Simulation summary

gas-phase reaction SiH3(nBu) → SiH2 + butane by transition-state theory on PBE0-D3(BJ) (remark: not checked against measurements) -> log10[k∞(200 °C)/s⁻¹] -17.4, log10[k∞(300 °C)/s⁻¹] -11.9, log10[k∞(400 °C)/s⁻¹] -8.1
gas-phase reaction SiF3(OMe) → SiHF3 + HCHO by transition-state theory on CCSD(T)//PBE0-D3(BJ) (remark: not checked against measurements) -> log10[k∞(200 °C)/s⁻¹] -25.8, log10[k∞(300 °C)/s⁻¹] -19.0, log10[k∞(400 °C)/s⁻¹] -14.3
gas-phase reaction V(NtBu)(NMe2)3 → V(NtBu)H(NMe2)2 + MeN=CH2 by transition-state theory on ωB97M-V//PBE0-D3(BJ) (remark: not checked against measurements) -> log10[k∞(200 °C)/s⁻¹] -8.5, log10[k∞(300 °C)/s⁻¹] -4.8, log10[k∞(400 °C)/s⁻¹] -2.1
gas-phase reaction AlCl2(OtBu) → AlCl2(OH) + Me2C=CH2 by transition-state theory on r2SCAN-D4//PBE0-D3(BJ) (remark: not checked against measurements) -> log10[k∞(200 °C)/s⁻¹] -9.6, log10[k∞(300 °C)/s⁻¹] -5.5, log10[k∞(400 °C)/s⁻¹] -2.6
gas-phase reaction AlH2(NHtBu) → AlH2(NH2) + Me2C=CH2 by transition-state theory on CCSD(T)//PBE0-D3(BJ) (remark: not checked against measurements) -> log10[k∞(200 °C)/s⁻¹] -21.6, log10[k∞(300 °C)/s⁻¹] -15.4, log10[k∞(400 °C)/s⁻¹] -11.1
gas-phase reaction Hf(NMe2)3(OMe) → HfH(NMe2)3 + HCHO by transition-state theory on r2SCAN-D4//PBE0-D3(BJ) (remark: not checked against measurements; the saddle lies below the separated products) -> log10[k∞(200 °C)/s⁻¹] -14.4, log10[k∞(300 °C)/s⁻¹] -9.6, log10[k∞(400 °C)/s⁻¹] -6.1
gas-phase reaction Si(tBu)Cl3 → SiHCl3 + Me2C=CH2 by transition-state theory on r2SCAN-D4//PBE0-D3(BJ) (remark: not checked against measurements) -> log10[k∞(200 °C)/s⁻¹] -22.2, log10[k∞(300 °C)/s⁻¹] -16.0, log10[k∞(400 °C)/s⁻¹] -11.6
the gas-phase reaction TiCp2HMe → TiCp2 + CH4 by transition-state theory on ωB97M-V//PBE0-D3(BJ) (remark: not checked against measurements; the products need a change of spin) -> log10[k∞(200 °C)/s⁻¹] 5.9, log10[k∞(300 °C)/s⁻¹] 7.1, log10[k∞(400 °C)/s⁻¹] 8.0